DFT results

We ran r2SCAN on SrZrTiO5 (Pmn21) and found that its density ρ is 4.92 g cm⁻³ and its E_coh is 6.74 eV/atom.
Experimentally, CsMgCl3 (P63/mmc) has a density of 3.09 g/cm³ (hexagonal, CsNiCl3 type, single crystal, X-ray density). We ran r2SCAN on hexagonal CsMgCl3 and found that its density ρ is 3.07 g cm⁻³, its energy relative to the most stable decomposition products is -33 meV atom⁻¹ and its E_coh is 3.54 eV/atom.